According to r2SCAN meta-GGA, YZr$_2$VO$_8$ (I$\bar{4}$2m, No. 121) (face: (0 0 1)) has a surface energy of the lowest termination of (001) of 0.79 J/m². At the r2SCAN+rVV10 level, silver indium telluride (P$\bar{4}$m2, No. 115) (face: (0 0 1)) shows a surface energy of the lowest termination of (001) of 0.31 J/m². According to r2SCAN meta-GGA, CdIn$_2$GeN$_4$ (I$\bar{4}$2m, No. 121) has a surface energy of the lowest termination of (001) of 1.21 J/m².